First-principles data

formula; case; method; remark; result
perovskite BaZrO3 supercell of 8 formula units with 1 Zr replaced by In and another 1 by Nb; lowest-energy arrangement found, stress-free relaxation, SG P-1, pseudocubic axes chosen so a ≤ b ≤ c, single domain at 0 K with strain fixed; r2SCAN+rVV10 with PBEsol's Born charges and ε∞; "this method missed its lab check; its symmetry isn't settled"; "min. principal dielectric constant (static) 44.5; second-largest principal static dielectric constant 69.8; largest principal component of the total (electronic + ionic) static dielectric tensor 71.6"
Ge-centred dangling bond with Si₂Ge back-bonds near the SiO2/Si0.5Ge0.5(001) interface with Si0.5Ge0.5 at its own relaxed lattice constant; 0.9 Å into the Si0.5Ge0.5 from interface 1, total charge 0, reaction: Ge• + H2S → Ge-SH + H; r2SCAN+rVV10; "one path at one site in one model; the released atom ends up bonded, not free; not checked against measurements"; ΔE_rxn 0.30 eV
reaction Rh(MeCp)(chd)* → Rh(chd)* + (MeCp)* on Rh(111) precovered with 1.3 (MeCp) per nm²; 1.57 nm² cell, chd: 1,3-cyclohexadiene; harmonic transition-state theory on optB88-vdW//rev-vdW-DF2; "the same calculation in rev-vdW-DF2 missed its lab check on clean surfaces' barriers; the saddle is mainly another motion than the bond's breaking; may be too fast, as any rise to the separated fragments isn't counted"; "decadic logarithm of the forward rate coefficient in s⁻¹ at 200 °C 5.5; decadic logarithm of the forward rate coefficient in s⁻¹ at 300 °C 6.5; decadic logarithm of the forward rate coefficient in s⁻¹ at 400 °C 7.3"
a-Ga-Zn-O (cation ratio Ga:Zn = 1:5); "O atom (neighbours Zn at 2.00 Å (which has 4 O), Zn at 2.01 Å (4 O), Zn at 2.05 Å (4 O), Zn at 2.06 Å (4 O); 2.86 Å from the defect) at an O vacancy (charge +2; the missing O was bonded to 1 Ga and 3 Zn; nearest metals Zn at 2.2 Å, Zn at 2.4 Å, Zn at 2.8 Å, Ga at 2.9 Å and Ga at 3.1 Å), broadening of 1 eV, energy axis shifted so the ZnO peak matches experiment"; r2SCAN with half a core hole; "such values missed their lab check; a learned potential made the glass; includes a lasting rearrangement of the glass"; "leading-edge position of the O K-edge XAS at σ_abs = 0.25 Mb 531.29 eV; center of mass of the O K-edge XAS spectrum between 528 and 548 eV 538.53 eV; 1st peak energy in O K-XANES (of 3 peaks) 535.6 eV; position of the 2nd of 3 oxygen K-edge absorption peaks 537.8 eV; O K-edge absorption peak energy (3rd of 3 peaks) 542.6 eV"
a-In-Zn-O (cation ratio In:Zn = 1:1); "In atom (bonded to 4 O; 3.60 Å from the defect) at interstitial H (charge -1; as a hydroxyl; nearest metals Zn at 2.6 Å, Zn at 2.6 Å, In at 2.7 Å, In at 2.7 Å and Zn at 3.0 Å)"; LAK on r2SCAN geometries; "such values missed their lab check, which had only other elements; a learned potential made the glass; it may ionize in a larger cell; metals trap two of the electrons, and in HSE06 such forms are almost never as stable as charge +1; includes a lasting rearrangement of the glass"; C_Q (e²qQ/h) of ¹¹⁵In 322 MHz
isolated Os adatom on single-layer MoSe2; -; r2SCAN+rVV10; "this method missed its lab check on metal adatoms; one such structure, met by chance"; E_ads relative to the isolated atom, incorporated or surface-restructured configuration -4.012 eV
amorphous Al2O3 MIM capacitor with Pt(111) electrodes; "O atom (bonded to 4 Al at 1.82 to 2.16 Å; 2.8 Å into the amorphous Al2O3 from the electrode's outer plane) in a stack"; LAK ΔSCF on r2SCAN geometries; "atoms' shifts narrowly missed their lab check; one small model of the interface; the shift's zero is unsure by a few tenths of an eV"; O 1s BE shift (reference: mean peak position in amorphous Al2O3, 3–5.5 Å from the metal) -0.23 eV
a-Ga-Zn-O (cation ratio Ga:Zn = 5:1); "O atom (of a hydroxyl; neighbours Ga at 1.92 Å (which has 5 O), Ga at 1.95 Å (4 O); H at 0.989 Å; 0.99 Å from the defect) at interstitial H (charge +1; as a hydroxyl; nearest metals Ga at 2.4 Å, Ga at 2.4 Å, Ga at 2.4 Å, Ga at 2.5 Å and Ga at 2.9 Å)"; r2SCAN with half a core hole; "such values missed their lab check; a learned potential made the glass"; "O K-edge XAS onset shift vs. the same atom in the defect-free structure 1.94 eV; change in oxygen K-edge X-ray absorption centroid energy from that of the same atom without the defect 1.10 eV"